r²SCAN+rVV10 predicts that Sc:HfO₂ in the antipolar Pbca phase, 6.25 cation% Sc, with compensating V_O on 1.56% of O sites (lattice-matched to the polar phase's (001) plane under +3% biaxial strain, own minimum-energy orientation, cation disorder from a single Hf₃₀Sc₂O₆₃ SQS) (remark: not checked against measurements) has a film energy relative to the polar orthorhombic phase (Pca2_1) film of -32.3 meV per formula unit. LDA predicts that t-phase Hf₀.₅Zr₀.₅O₂ (P42/nmc) with 6.25% Ba (cation-site basis) and 3.12% compensating O vacancies (O-site basis) (lattice-matched to the polar phase's (111) plane under +2% biaxial strain, own minimum-energy orientation, cation disorder from a single Hf₁₅Zr₁₅Ba₂O₆₂ SQS) (remark: the same calculation in r2SCAN+rVV10 missed its lab check; the polar phase is strongly distorted; the tetragonal cell is distorted, and is tetragonal only on average) has a film energy relative to the polar orthorhombic phase (Pca2_1) film of 6.1 meV per formula unit.